DFT results

[RPBE] Ir (Fm-3m, #225), under a constant hydrostatic tension of 2 GPa, in tension along [100], other stresses relaxed, stress and strain counted from the hydrostatic state (remark: not checked against measurements; in r2SCAN an instability sets in before the peak): tensile σ_ideal (first true-stress peak) = 43.8 GPa, engineering tensile strain at peak stress = 22.5 %
[rev-vdW-DF2//r2SCAN+rVV10] (101) surface of α-cristobalite SiO2 with 4.9 Q³ silanols per nm², reaction O-SiH(NMe2)2* + NH2 → O-Si(NMe2)2* + NH3 (hydrogen abstraction by a radical; following O-H* + SiH(NMe2)3 → O-SiH(NMe2)2* + HNMe2; the grafted Si is bonded to one O of the surface), 1.63 nm² cell (remark: not checked against measurements; no other adsorption site was searched): adsorption energy E_ads of the reactant (negative = exothermic) = -0.39 eV
[RPBE//r2SCAN+rVV10] NiSi(010) without adsorbates, in the Pnma convention that takes b as the shortest axis, reaction RuO4 → RuO3* + O*, 1.13 nm² cell (remark: r2SCAN+rVV10 missed its lab check on barriers; a higher saddle may lie on the way; a structure isn't fully relaxed; other bonds change too; the slab has a lower form): apparent activation energy relative to the separated reactants = -5.07 eV, largest step barrier relative to a minimum on the path = 0.02 eV
[DD-PBE0 on r2SCAN geometries] isolated In atom dissolved in low-density a-SiO2, charge +1, Fermi level at mid-gap, mean over cells' lowest sites (remark: not checked against measurements; the glass is a bond-switching model): dissolution energy with respect to a free In atom = -2.46 eV
[transition-state theory on rev-vdW-DF2//r2SCAN+rVV10] Ru(0001), with a full layer of H in fcc hollows, reaction Ru(EtCp)2 → C14H17Ru* + H* (by C-H scission; Ru(EtCp)2 = bis(ethylcyclopentadienyl)ruthenium), 1.01 nm² cell, gas at 10 Pa (remark: this method missed its lab check on sticking probabilities; another reaction may be faster; assumes that the H is carried off): log10(net TOF / s⁻¹) at 150 °C, without competing reactions = -10.9, log10(net TOF / s⁻¹) at 250 °C, without competing reactions = -9.0, log10(net TOF / s⁻¹) at 350 °C, without competing reactions = -7.7, log10(net TOF / s⁻¹) at 450 °C, without competing reactions = -6.8
[rev-vdW-DF2] CH2C(O)CHC(C)O(ads) → CH2C(O)CC(C)O(ads) + H(ads) on the Mo(321) surface (remark: this method missed its lab check): Ea from the adsorbed reactant = 1.07 eV
[r2SCAN+rVV10] P42/nmc tetragonal ZrO2, Ba on 6.25% of cation sites, compensating O vacancies on 3.12% of O sites, clamped to the polar phase's (001) plane at 0% biaxial strain, in its own lowest orientation, one quasi-random Zr30Ba2O62 cell (remark: not checked against measurements; the tetragonal cell is distorted, and is tetragonal only on average): ⟨ε∞⟩ = 5.02
[optB88-vdW//rev-vdW-DF2] the reaction cyclo[CH(SiH2)CHCHCHCH]* → cyclo[CH(SiH)CHCHCHCH]* + H* on Si-terminated hexagonal MoSi2(10-11) (remark: not checked against measurements): ΔE_rxn (species adsorbed separately) = -0.54 eV
[RPBE//PBE0-D3(BJ)] gas-phase reaction Al(iPr-amd)Cl2 → AlHCl2 + CH3CH(CH3)NC(CH3)NC(CH3)CH3, iPr-amd: N,N'-diisopropylacetamidinate (remark: the same calculation in ωB97M-V missed its lab check on main-group barriers; the saddle lies below the separated products; a bond opens before this saddle, over an unknown barrier): enthalpy barrier at 298 K for one step = 173.8 kJ/mol
[RPBE ΔSCF on r2SCAN+rVV10 geometries] bare W(110) slab, surface W atom (bonded to 10 W, and to O of the adsorbate; level with the adsorbate-free surface's top heavy atom; one of 4 alike) beside reacted H2O2 (split into 2 × OH (on W)), coverage 0.88 per nm² (remark: its lab check passed, but had no case like this; other products may be lower): W 4f7/2 core-level binding energy relative to EF (calibrated against one experimental peak) = 31.28 eV, EB(W 4f7/2) − EB(substrate W 4f7/2) = -0.11 eV
[r2SCAN+rVV10] wurtzite AlN with Zn on 8.33% of the cation sites and Si on 8.33% of the cation sites, (0001) film at +1% biaxial strain, one quasi-random Al40Zn4Si4N48 cell, uniform polarization reversal through the layered hexagonal structure (remark: not checked against measurements): ferroelectric switching energy barrier = 383.6 meV per formula unit, energy of the switched state relative to the initial state, with the dopant sites unchanged = 0.8 meV per formula unit, switched charge density along c divided by two (Ps) = 131.9 μC/cm2
[harmonic transition-state theory on rev-vdW-DF2] elementary step SiH2I2* + * → SiHI2* + H* on NbSi2(10-12) with Si termination (remark: this method missed its lab check on barriers; an adsorbate has partly split; it probably has a faster way to split; no saddle, as the path falls straight to the products; further bonds break past the saddle): log10 of the rate constant of the forward reaction in s⁻¹ at 200 °C = 11.6, log10 of the rate constant of the forward reaction in s⁻¹ at 300 °C = 11.9, log10 of the rate constant of the forward reaction in s⁻¹ at 400 °C = 12.1
[r2SCAN+rVV10 + harmonic transition-state theory on rescaled r2SCAN geometries and vibrations] Ru2Al3 (I4/mmm), Cl migration by the interstitial mechanism, in the slowest direction, along [001] (remark: not checked against measurements; most of the impurity would be trapped at vacancies, so a measured diffusivity would be lower; reaching this path from the most stable site may cost more): log10 of the diffusion coefficient in m²/s at 100 °C = -45.5, log10 of the diffusion coefficient in m²/s at 400 °C = -27.7, log10 of the diffusion coefficient in m²/s at 800 °C = -19.5, Arrhenius activation energy Ea of diffusion at 400 °C = 2.94 eV, log10 D0 (D0 in m²/s, T = 400 °C) = -5.7
[transition-state theory on r2SCAN+rVV10] stepped 4H-SiC(000-1) surface with bilayer steps, H-terminated except at the reaction site, reaction C2H5* → H* + C2H4(g) (β-hydride elimination; the group's β H atom goes to the Si atom that bore the alkyl) at two neighbouring atoms of a step's edge (Si-C2H5 and Si-H), 2.62 nm² cell (remark: not checked against measurements): decadic logarithm of the kinetic constant for passing over the barrier, k in s⁻¹, at 1100 °C = 1.8, decadic logarithm of the kinetic constant for passing over the barrier, k in s⁻¹, at 1350 °C = 3.6, decadic logarithm of the kinetic constant for passing over the barrier, k in s⁻¹, at 1600 °C = 5.0
[PBEsol ΔSCF on r2SCAN+rVV10 geometries] am-Al2O3 with a surface OH concentration of 7.2 per nm², F atom (bonded to W; one of 6 alike) of intact adsorbed WF6, coverage 0.90 per nm² (remark: its lab check passed, but had no case like this; one small patch, and a learned potential made the glass; the surface is metastable, as it has a lower form; a bond of the surface opens; less sure, as electrons probably drifted into a level that the hole pulls down): F 1s BE (vs. E_vac of the adsorbate-free surface, one-point calibration to experiment) = 690.86 eV
[transition-state theory on r2SCAN+rVV10] bare TiN(100), WF6 adsorbed on a full inhibitor layer of bis(dimethylamino)dimethylsilane (bound by SiMe2(NMe2)2 → SiC4H12N* + C2H6N*; 1.1 per nm²), less one molecule per cell,, 1.78 nm² cell (remark: not checked against measurements; its electronic state is in doubt; with estimated vibrations): Arrhenius activation energy for molecular desorption (400 °C) = 3.92 eV, log10 of the attempt frequency for molecular desorption in s⁻¹ at 400 °C = 17.9, log10 of the first-order rate constant for molecular desorption in s⁻¹ at 250 °C = -19.9, log10 of the first-order rate constant for molecular desorption in s⁻¹ at 400 °C = -11.5, log10 of the first-order rate constant for molecular desorption in s⁻¹ at 550 °C = -6.2